Simulation summary

Compound; Symmetry; System; Theory; Remark; Result
a free-standing (011) film of 8 cation layers cut from polar orthorhombic (Pca21) Hf0.5Zr0.5O2; -; polar axis c, Hf and Zr in alternate planes, with 1 H2O taken up on each face and 1 × (H⁺ taken off on the positive face and H⁺ added on the negative face) per 37 Å² cell; one-shot HSE06 on r2SCAN+rVV10 orbitals and geometries; "this method missed its lab check; sensitive to the arrangement of H; the k-mesh can miss a band edge"; "bulk-referenced ionization potential of the positively polarized surface 8.15 eV; ionisation energy from the bulk band edge (polarisation's negative face) 7.89 eV"
atomic F adsorbed on Ru/Si-terminated CsCl-type RuSi(110); -; -; detailed balance with unit sticking on RPBE//rev-vdW-DF2; the same calculation in rev-vdW-DF2 missed its lab check on binding energies; "log10 of the desorption rate constant in s⁻¹ at 200 °C -30.9; log10 of the desorption rate constant in s⁻¹ at 300 °C -23.0; log10 of the desorption rate constant in s⁻¹ at 400 °C -17.4"
gaseous RhO; -; name: rhodium monoxide; binary-encounter-Bethe (BEB) theory on Hartree-Fock orbitals with an ωB97M-V threshold; "not checked against measurements; Hartree-Fock's electronic state may differ from DFT's"; "electron-impact ionization rate constant (Maxwellian EEDF, Te = 2 eV) 2.9e-16 m³/s; electron-impact ionization rate constant (Maxwellian EEDF, Te = 3 eV) 2.1e-15 m³/s; electron-impact ionization rate constant (Maxwellian EEDF, Te = 5 eV) 1.2e-14 m³/s; electron-impact ionization rate constant (Maxwellian EEDF, Te = 10 eV) 5.5e-14 m³/s"
Ge(100)-(2×1), with one H on each dimer atom; -; reaction Ge-H* + SnCl4 → Ge-Cl* + SnHCl3, 1.28 nm² cell, gas at 10 Pa; transition-state theory on rev-vdW-DF2//r2SCAN+rVV10; this method missed its lab check on sticking probabilities; "log10 of the net rate per site in s⁻¹ at 150 °C, ignoring competing reactions -4.5; log10 of the net rate per site in s⁻¹ at 250 °C, ignoring competing reactions -3.6; log10 of the net rate per site in s⁻¹ at 350 °C, ignoring competing reactions -2.9; log10 of the net rate per site in s⁻¹ at 450 °C, ignoring competing reactions -2.5"
amorphous InGaZnO4 (cooled at 270 K/ps); -; "H atom (neighbours Ga at 1.57 Å (which has 3 O); nearest O at 2.73 and 2.77 Å) at an O vacancy holding one H (charge +1; as H on metal; the missing O was bonded to 1 In, 1 Ga and 2 Zn; nearest metals Ga at 1.9 Å, Zn at 2.4 Å, Zn at 2.5 Å, In at 2.8 Å and Ga at 3.3 Å)"; DFT (r2SCAN); "such values missed their lab check, which had only other elements; a learned potential made the glass"; "electric quadrupole coupling constant C_Q of the ²H nucleus 0.078 MHz; electric-field-gradient (EFG) asymmetry η 0.02"
gas-phase dissociation CoCp2⁺ → CoCp + Cp⁺; -; -; ωB97M-V//ωB97X-D3(BJ); "not checked against measurements; the double hybrid and the other functionals disagree"; dissociation energy D_0 6.26 eV
intermediate in the aqueous cleavage of the Si-H bond of Si(GeH3)3-H (a cluster model of SiGe) by water; -; "3 further explicit waters, in pure water, associative path; at this point: adduct"; B3LYP-D4/C-PCM; -; "distance between the central Si and the leaving H 1.492 angstrom; interatomic distance between Si and O in the new bond 1.858 angstrom; ∠(new bond, bond to LG) 92 deg"
amorphous HfO2 film between (111)-oriented platinum electrodes; -; model's only Hf atom bonded to four O and one Pt in the amorphous HfO2 in a stack; PBEsol on r2SCAN geometries; "atoms' shifts narrowly missed their lab check; one small model of the interface; the stack has a lower, rebuilt form; the shift's zero is unsure by a few tenths of an eV; the frozen core made Hf's shifts 21% too large in test molecules"; initial-state Hf 4f binding-energy shift (relative to the mean line 3 to 5.5 Å from the metal in the amorphous HfO2) -0.09 eV
amorphous InGaZnO_x (In/Ga/Zn molar ratio 3/2/1); -; "O atom (bonded to 3 In and 1 Zn; 3.03 Å from the defect) at an O vacancy holding one H (charge -1; as H on metal; the missing O was bonded to 2 In and 2 Ga; nearest metals In at 2.0 Å, In at 2.3 Å, Ga at 2.3 Å, Ga at 2.3 Å and In at 2.9 Å)"; HSE06 on r2SCAN geometries; "such values missed their lab check; a learned potential made the glass; it may ionize in a larger cell; metals trap two of the electrons, and in HSE06 such forms are almost never as stable as charge +1"; C_Q (e²qQ/h) of ¹⁷O -2.11 MHz
the aqueous oxidation of the Si-Si bond of SiH(GeH3)2-SiH3 (a cluster model of SiGe) by HO2⁻; -; 3 further explicit waters, etchant at 1 mol/L, multistep oxidation; LC-ωPBE-D3(BJ)/SMD//B3LYP-D4; this method missed its lab check; "free energy of the pre-reaction complex with respect to the isolated reactants at 25 °C 30.9 kJ mol⁻¹; free energy of the Si–O bond-forming transition state TS1 relative to the isolated reactants at 25 °C 41.3 kJ mol⁻¹; ΔG (separated reactants → intermediate, bond uncleaved, T = 25 °C) 26.3 kJ mol⁻¹; G(TS2) − G(separated reactants) at 25 °C (TS2: Si–O formation, Si–Si and O–O cleavage) 83.3 kJ mol⁻¹; ΔG of the product complex vs. separated reactants (25 °C) -471.6 kJ mol⁻¹"
amorphous HfO2 with 6.7 OH per 100 Å² of surface; -; "reaction O-H* + HfCp(NMe2)3 → O-Hf(C5H5)(NMe2)2* + HNMe2 (HfCp(NMe2)3 = (cyclopentadienyl)tris(dimethylamido)hafnium) at a full inhibitor layer of pyrrole (bound by pyrrole + OH* → C4H4N* + H2O; 3.3 per nm²), supercell area of 1.19 nm²"; rev-vdW-DF2//r2SCAN+rVV10; "not checked against measurements; a surface atom is drawn up, over an unknown barrier; one patch of a glass that a learned potential made; other bonds change too"; "ΔE, separated reactants → adsorbed products -0.09 eV; reaction energy from the separated reactants to the separated products -0.15 eV"
Al2SiO5 in non-crystalline form; -; reaction Si-O + H2O → Si-OH + H-O of one molecule with one Si-O bond, single site picked for low TS energy, d(Si–O) = 1.61 Å, attacked Si coordination 4 O, leaving O coordination 1 Si + 1 Al, ∠Si–O–Al = 122°; r2SCAN+rVV10; "this method missed its lab check on reaction energies; a learned potential made the glass; other bonds change too; the search is unsure in glasses with a metal; the attacked bond doesn't fully break"; ΔEr with respect to the isolated gas molecule and the empty glass host (exothermic if < 0) -0.56 eV
first transition state in the aqueous cleavage of the Si-Si bond of SiH(OSiH3)(SiH3)-SiH3 (a cluster model of silicon's native oxide) by water; -; "3 further explicit waters, in pure water, associative path; at this point: Si-O forms"; B3LYP-D4/C-PCM; -; "Si–Si distance to the leaving group 2.377 angstrom; unsigned wavenumber of the imaginary mode 86 cm⁻¹; bond-forming Si–O distance 1.886 angstrom; angle between the forming bond and the leaving-group bond 146 deg"
gas-phase reaction GaH2(vinyl) → GaH + C2H4; -; -; transition-state theory on CCSD(T)//PBE0-D3(BJ); not checked against measurements; "lg(k∞/s⁻¹) at T = 200 °C -14.7; lg(k∞/s⁻¹) at T = 300 °C -9.8; lg(k∞/s⁻¹) at T = 400 °C -6.3"
gaseous POBr⁻; -; doublet, anion of: bromooxophosphorus; ωB97X-D3(BJ); -; "ω_harm (mode 1 of 3, numbered by increasing wavenumber) 179 cm⁻¹; ω_harm (mode 2 of 3, numbered by increasing wavenumber) 310 cm⁻¹; ω_harm (mode 3 of 3, numbered by increasing wavenumber) 1171 cm⁻¹"
(0001) facet of wurtzite-type ZnO bearing 5.6 bridging hydroxyl (OH) groups per square nanometer; -; reaction O-H* + HfCl4 → O-HfCl3* + HCl, supercell area of 1.08 nm²; r2SCAN+rVV10; "not checked against measurements; other bonds change too; the polar slab has an unscreened field"; "ΔE, separated reactants → adsorbed products -2.97 eV; reaction energy from the separated reactants to the separated products -2.18 eV; product desorption energy 0.79 eV"
5-layer stack of MoS2 in AbA BcB CbC BaB AbA stacking; -; stacking notation starts at the bottom, capitals mark anions; r2SCAN+rVV10; not checked against measurements; "atom-averaged electrostatic potential of layer 2 minus that of layer 1 (counting from the bottom) -47.4 mV; interlayer charge transfer (electrons moving from layer 1 up to layer 2) 1.69 ×10¹² cm⁻²; atom-averaged electrostatic potential of layer 3 minus that of layer 2 (counting from the bottom) -0.7 mV; interlayer charge transfer (electrons moving from layer 2 up to layer 3) -0.05 ×10¹² cm⁻²; atom-averaged electrostatic potential of layer 4 minus that of layer 3 (counting from the bottom) -56.0 mV; interlayer charge transfer (electrons moving from layer 3 up to layer 4) 1.78 ×10¹² cm⁻²"
amorphous Ga-Zn-O with Ga:Zn = 1:1; -; "Ga atom (neighbours O at 1.84, 1.85, 1.89 and 1.89 Å; nearest metal Zn at 2.76 Å; 3.62 Å from the defect) at interstitial H (charge 0; as H on metal; nearest metals Zn at 1.8 Å, Zn at 1.9 Å, Zn at 3.0 Å, Ga at 3.2 Å and Zn at 3.3 Å)"; LAK on r2SCAN geometries; "a learned potential made the glass; the structure isn't a minimum in HSE06; the isotropic part lacks core polarization; this form is never the stable one in HSE06"; "Fermi contact term of the ⁶⁹Ga nucleus -24.2 MHz; ⁶⁹Ga principal hyperfine coupling (smallest in magnitude) -22.7 MHz; intermediate-magnitude principal value of the ⁶⁹Ga hyperfine tensor -24.4 MHz; ⁶⁹Ga hyperfine principal value (largest in magnitude) -25.4 MHz"
Al; Fm-3m, no. 225; Nb solute atom at an Al lattice site, coherent TB on (111),, referenced to the corresponding site in the bulk crystal; PBEsol on rescaled r2SCAN geometries (VASP); "not checked against measurements; the reference site may not be converged"; "site energy ΔE in a hexagonal (ABA) stacking environment, 0.0 Å from the central plane of the planar defect -0.054 eV; E_site at d = 2.3 Å from the fault center (cubic layer) 0.150 eV"
V_O near the SiO2/Si(111) interface; -; a-SiO2, 5.1 Å from interface 2, 2-Si-bonded site, EF at Si VBM, chemical potential from the O2 molecule; hybrid DFT (HSE06); "one site in one model; not checked against measurements"; ΔHf (q = 0) 5.33 eV
gaseous FeI3; -; -; PBE0-D3(BJ); -; "molecular dipole moment 0.00 D; HOMO level -7.52 eV; calculated frontier orbital energy gap 2.97 eV; zero-point correction 5.6 kJ mol⁻¹; standard entropy S° at 298 K 391 J/(mol K); strongest IR band position (harmonic) 310 cm⁻¹"
the reaction MoHCp(CO)2* → MoHCp(CO)* + CO* on Mo(110); -; -; harmonic transition-state theory on rev-vdW-DF2; this method missed its lab check on barriers; "log10 k_fwd (s⁻¹) at 200 °C 8.3; log10 k_fwd (s⁻¹) at 300 °C 9.2; log10 k_fwd (s⁻¹) at 400 °C 9.7; log10 of the reverse rate coefficient in s⁻¹ per surface site at 300 °C, for unit coverages of the reacting species 10.6"
Si vacancy on Si-terminated A15 Mo3Si(111); -; unreconstructed surface, lowest-energy termination; RPBE; "the same calculation in r2SCAN missed its lab check on pure metals' adatoms; may not be converged with the cell's size; this ideal face wouldn't be stable in equilibrium"; "migration energy 2.05 eV; E_f + Em, stoichiometric, 300 °C 3.32 eV"
gas-phase dissociation Ti(OtBu) → Ti + OtBu; -; -; CCSD(T)//ωB97X-D3(BJ); "not checked against measurements; a ground state's spin is unsure; spin-contaminated"; ΔE_diss(0 K) 4.23 eV